{"compound": "3C-silicon carbide", "system": "Ni dopant on a Si site, 3C polytype, charge +1, spin 1/2, about C3v symmetry, nucleus: Ni with 4 C at 1.92 to 1.93 Å, part of the defect and with the most spin", "method": "PBEsol on HSE06 geometries", "remark": "transition-metal guests' couplings missed their lab check; much of the isotropic part may be the PAW potential's error; the orbital term is left out, and may be large", "isotropic ⁶¹Ni hyperfine coupling a [MHz]": 15.7}